r2SCAN+U shifted to the HSE06 gap predicts that NaMgUCl6 [P-31c] has a refractive index in the long-wavelength limit of 1.73, a clamped-ion dielectric permittivity ε(∞) of 2.98, a refractive index n (λ = 589 nm) of 1.77, a zero-frequency electronic birefringence Δn(0) of 0.037, a 589 nm birefringence of 0.042 and an Abbe's number of 22.
r2SCAN+rVV10 shifted to the HSE06 gap gives rhombohedral TlNbO3 [R-3, rhombohedral] a refractive index in the long-wavelength limit of 2.26, a clamped-ion dielectric permittivity ε(∞) of 5.12, a refractive index n (λ = 589 nm) of 2.36, a zero-frequency electronic birefringence Δn(0) of 0.108, a 589 nm birefringence of 0.121 and an Abbe's number of 17.
r2SCAN+rVV10 shifted to the HSE06 gap gives monoclinic Ba2ZnSi2S7 [C2/c, monoclinic] a refractive index in the long-wavelength limit of 2.15, a clamped-ion dielectric permittivity ε(∞) of 4.64, a refractive index n (λ = 589 nm) of 2.23, a zero-frequency electronic birefringence Δn(0) of 0.030, a 589 nm birefringence of 0.030 and an Abbe's number of 23.
r2SCAN+rVV10 shifted to the HSE06 gap predicts that monoclinic AgSb2 [P21/c, monoclinic] has a refractive index in the long-wavelength limit of 4.28, a clamped-ion dielectric permittivity ε(∞) of 18.3, a refractive index n (λ = 589 nm) of 4.59, a zero-frequency electronic birefringence Δn(0) of 0.342, a 589 nm birefringence of 0.738 and an optical absorption edge at 1 μm⁻¹ (direct transitions only) of 1.04 eV.
r2SCAN+rVV10 shifted to the HSE06 gap predicts that triclinic C14H10N4O6S [P-1, triclinic] has a refractive index in the long-wavelength limit of 2.06, a clamped-ion dielectric permittivity ε(∞) of 4.26, a refractive index n (λ = 589 nm) of 2.37, a zero-frequency electronic birefringence Δn(0) of 0.660, a 589 nm birefringence of 0.957 and an optical absorption edge at 1 μm⁻¹ (direct transitions only) of 2.45 eV.
r2SCAN+rVV10 shifted to the HSE06 gap gives trigonal NaLiHfBr6 [P-31c, trigonal] a refractive index in the long-wavelength limit of 1.92, a clamped-ion dielectric permittivity ε(∞) of 3.67, a refractive index n (λ = 589 nm) of 1.97, a zero-frequency electronic birefringence Δn(0) of 0.003, a 589 nm birefringence of 0.001 and an Abbe's number of 22.
r2SCAN+rVV10 shifted to the HSE06 gap predicts that orthorhombic RbDyMgTe3 [Cmcm, orthorhombic] has a refractive index in the long-wavelength limit of 2.44, a clamped-ion dielectric permittivity ε(∞) of 5.95, a refractive index n (λ = 589 nm) of 2.69, a zero-frequency electronic birefringence Δn(0) of 0.137, a 589 nm birefringence of 0.267 and an optical absorption edge at 1 μm⁻¹ (direct transitions only) of 2.49 eV.
r2SCAN+rVV10 shifted to the HSE06 gap gives monoclinic CsSbSiS4 [P21/m, monoclinic] a refractive index in the long-wavelength limit of 2.38, a clamped-ion dielectric permittivity ε(∞) of 5.66, a refractive index n (λ = 589 nm) of 2.56, a zero-frequency electronic birefringence Δn(0) of 0.076, a 589 nm birefringence of 0.112 and an optical absorption edge at 1 μm⁻¹ (direct transitions only) of 2.68 eV.
r2SCAN shifted to the HSE06 gap gives hexagonal Ca(OH)Cl [P63mc, hexagonal] a refractive index in the long-wavelength limit of 1.67, a clamped-ion dielectric permittivity ε(∞) of 2.79, a refractive index n (λ = 589 nm) of 1.69, a zero-frequency electronic birefringence Δn(0) of 0.005, a 589 nm birefringence of 0.006 and an Abbe's number of 52.
r2SCAN shifted to the HSE06 gap predicts that Pb2CoPuO8 [P2/m] has a refractive index in the long-wavelength limit of 2.44, a clamped-ion dielectric permittivity ε(∞) of 5.97, a refractive index n (λ = 589 nm) of 2.62, a zero-frequency electronic birefringence Δn(0) of 0.348, a 589 nm birefringence of 0.419 and an optical absorption edge at 1 μm⁻¹ (direct transitions only) of 2.73 eV.
r2SCAN+U shifted to the HSE06 gap gives orthorhombic Mn2(AsO4)(OH) [Pnnm, orthorhombic] a refractive index in the long-wavelength limit of 1.72, a clamped-ion dielectric permittivity ε(∞) of 2.97, a refractive index n (λ = 589 nm) of 1.75, a zero-frequency electronic birefringence Δn(0) of 0.018, a 589 nm birefringence of 0.020 and an Abbe's number of 33. In experiments on Mn2(AsO4)(OH) (Pnnm), the refractive index is 1.715 (eveite, at 589 nm, orthorhombic crystal) and the size of the birefringence is 0.032 (eveite, at 589 nm).
r2SCAN+U shifted to the HSE06 gap predicts that monoclinic BaMn2TiSi2O10 [P21/m, monoclinic] has a refractive index in the long-wavelength limit of 2.03, a clamped-ion dielectric permittivity ε(∞) of 4.11, a refractive index n (λ = 589 nm) of 2.34, a zero-frequency electronic birefringence Δn(0) of 0.265, a 589 nm birefringence of 0.770 and an optical absorption edge at 1 μm⁻¹ (direct transitions only) of 2.03 eV.
r2SCAN shifted to the HSE06 gap predicts that orthorhombic LaHf2F11 [Ibam, orthorhombic] has a refractive index in the long-wavelength limit of 1.49, a clamped-ion dielectric permittivity ε(∞) of 2.21, a refractive index n (λ = 589 nm) of 1.49, a zero-frequency electronic birefringence Δn(0) of 0.010, a 589 nm birefringence of 0.011 and an Abbe's number of 92.
r2SCAN shifted to the HSE06 gap gives tetragonal MgBeS2 [P-4m2, tetragonal] a refractive index in the long-wavelength limit of 2.10, a clamped-ion dielectric permittivity ε(∞) of 4.40, a refractive index n (λ = 589 nm) of 2.15, a zero-frequency electronic birefringence Δn(0) of 0.004, a 589 nm birefringence of 0.004 and an Abbe's number of 28.
r2SCAN+rVV10 shifted to the HSE06 gap gives triclinic C30H36Cl4Mn2N6 [P-1, triclinic] a refractive index in the long-wavelength limit of 1.69, a clamped-ion dielectric permittivity ε(∞) of 2.87, a refractive index n (λ = 589 nm) of 1.72, a zero-frequency electronic birefringence Δn(0) of 0.191, a 589 nm birefringence of 0.208 and an Abbe's number of 35.
r2SCAN+U shifted to the HSE06 gap gives Co2GeO3 [P-1] a refractive index in the long-wavelength limit of 2.23, a clamped-ion dielectric permittivity ε(∞) of 4.95, a refractive index n (λ = 589 nm) of 2.36, a zero-frequency electronic birefringence Δn(0) of 0.212, a 589 nm birefringence of 0.291 and an optical absorption edge at 1 μm⁻¹ (direct transitions only) of 2.89 eV.
r2SCAN shifted to the HSE06 gap predicts that NaVMoO6 [Cm] has a refractive index in the long-wavelength limit of 2.10, a clamped-ion dielectric permittivity ε(∞) of 4.39, a refractive index n (λ = 589 nm) of 2.17, a zero-frequency electronic birefringence Δn(0) of 0.212, a 589 nm birefringence of 0.234 and an Abbe's number of 21.
r2SCAN shifted to the HSE06 gap gives monoclinic Tl2SrMgF6 [C2/m, monoclinic] a refractive index in the long-wavelength limit of 1.71, a clamped-ion dielectric permittivity ε(∞) of 2.93, a refractive index n (λ = 589 nm) of 1.74, a zero-frequency electronic birefringence Δn(0) of 0.006, a 589 nm birefringence of 0.007 and an Abbe's number of 35.
r2SCAN+rVV10 shifted to the HSE06 gap predicts that orthorhombic C4H4N6S4Zn [P212121, orthorhombic] has a refractive index in the long-wavelength limit of 1.97, a clamped-ion dielectric permittivity ε(∞) of 3.90, a refractive index n (λ = 589 nm) of 2.04, a zero-frequency electronic birefringence Δn(0) of 0.080, a 589 nm birefringence of 0.102 and an Abbe's number of 21.
r2SCAN+rVV10 shifted to the HSE06 gap gives cubic Cs2CaGeBr6 [Fm-3m, cubic] a refractive index in the long-wavelength limit of 1.93, a clamped-ion dielectric permittivity ε(∞) of 3.71, a refractive index n (λ = 589 nm) of 1.99, an Abbe's number of 18, an optical absorption edge at 1 μm⁻¹ (direct transitions only) of 4.06 eV and a theoretical optical absorption onset relative to Eg of 0.01 eV.
r2SCAN shifted to the HSE06 gap gives rhombohedral ScNb3(PO4)6 [R3, rhombohedral] a refractive index in the long-wavelength limit of 1.78, a clamped-ion dielectric permittivity ε(∞) of 3.15, a refractive index n (λ = 589 nm) of 1.82, a zero-frequency electronic birefringence Δn(0) of 0.014, a 589 nm birefringence of 0.017 and an Abbe's number of 24.
r2SCAN+rVV10 shifted to the HSE06 gap gives monoclinic C16H18BrNO4 [P21, monoclinic] a refractive index in the long-wavelength limit of 1.71, a clamped-ion dielectric permittivity ε(∞) of 2.93, a refractive index n (λ = 589 nm) of 1.75, a zero-frequency electronic birefringence Δn(0) of 0.185, a 589 nm birefringence of 0.227 and an Abbe's number of 22.
r2SCAN shifted to the HSE06 gap gives rhombohedral Tl2U3NpO12 [R-3m, rhombohedral] a refractive index in the long-wavelength limit of 2.00, a clamped-ion dielectric permittivity ε(∞) of 4.01, a refractive index n (λ = 589 nm) of 2.07, a zero-frequency electronic birefringence Δn(0) of 0.071, a 589 nm birefringence of 0.090 and an Abbe's number of 16.
r2SCAN shifted to the HSE06 gap predicts that Zn2RhF8 [C2/m] has a refractive index in the long-wavelength limit of 1.76, a clamped-ion dielectric permittivity ε(∞) of 3.09, a refractive index n (λ = 589 nm) of 1.89, a zero-frequency electronic birefringence Δn(0) of 0.145, a 589 nm birefringence of 0.169 and an optical absorption edge at 1 μm⁻¹ (direct transitions only) of 2.32 eV.
r2SCAN+rVV10 shifted to the HSE06 gap gives trigonal CsYMgI6 [P312, trigonal] a refractive index in the long-wavelength limit of 1.87, a clamped-ion dielectric permittivity ε(∞) of 3.50, a refractive index n (λ = 589 nm) of 1.93, a zero-frequency electronic birefringence Δn(0) of 0.023, a 589 nm birefringence of 0.031 and an Abbe's number of 20.
r2SCAN+rVV10 shifted to the HSE06 gap predicts that orthorhombic C15H11NS [Cmc21, orthorhombic] has a refractive index in the long-wavelength limit of 1.90, a clamped-ion dielectric permittivity ε(∞) of 3.62, a refractive index n (λ = 589 nm) of 1.98, a zero-frequency electronic birefringence Δn(0) of 0.370, a 589 nm birefringence of 0.439 and an Abbe's number of 16.
r2SCAN shifted to the HSE06 gap predicts that BiIr2O6 [P-31m] has a refractive index in the long-wavelength limit of 4.91, a clamped-ion dielectric permittivity ε(∞) of 24.1, a refractive index n (λ = 589 nm) of 0.74, a zero-frequency electronic birefringence Δn(0) of 0.018, a 589 nm birefringence of 0.237 and an optical absorption edge at 1 μm⁻¹ (direct transitions only) of 0.80 eV.
r2SCAN+rVV10 shifted to the HSE06 gap predicts that LaPuBr5 [P21/m] has a refractive index in the long-wavelength limit of 2.62, a clamped-ion dielectric permittivity ε(∞) of 6.86, a refractive index n (λ = 589 nm) of 1.94, a zero-frequency electronic birefringence Δn(0) of 0.676, a 589 nm birefringence of 0.208 and an optical absorption edge at 1 μm⁻¹ (direct transitions only) of 0.67 eV.
r2SCAN+U shifted to the HSE06 gap gives tetragonal Ba2ThMoO6 [I4/m, tetragonal] a refractive index in the long-wavelength limit of 2.17, a clamped-ion dielectric permittivity ε(∞) of 4.70, a refractive index n (λ = 589 nm) of 2.25, a zero-frequency electronic birefringence Δn(0) of 0.019, a 589 nm birefringence of 0.029 and an optical absorption edge at 1 μm⁻¹ (direct transitions only) of 3.47 eV.
r2SCAN shifted to the HSE06 gap gives rhombohedral CaPbLa2O6 [R3, rhombohedral] a refractive index in the long-wavelength limit of 2.04, a clamped-ion dielectric permittivity ε(∞) of 4.18, a refractive index n (λ = 589 nm) of 2.10, a zero-frequency electronic birefringence Δn(0) of 0.062, a 589 nm birefringence of 0.067 and an Abbe's number of 25.
r2SCAN shifted to the HSE06 gap gives SrCaNBr [R3m] a refractive index in the long-wavelength limit of 2.10, a clamped-ion dielectric permittivity ε(∞) of 4.41, a refractive index n (λ = 589 nm) of 2.20, a zero-frequency electronic birefringence Δn(0) of 0.025, a 589 nm birefringence of 0.026 and an Abbe's number of 14.
r2SCAN+rVV10 shifted to the HSE06 gap predicts that BaGdAgSe3 [Cmcm] has a refractive index in the long-wavelength limit of 2.58, a clamped-ion dielectric permittivity ε(∞) of 6.67, a refractive index n (λ = 589 nm) of 2.80, a zero-frequency electronic birefringence Δn(0) of 0.060, a 589 nm birefringence of 0.089 and an optical absorption edge at 1 μm⁻¹ (direct transitions only) of 2.52 eV.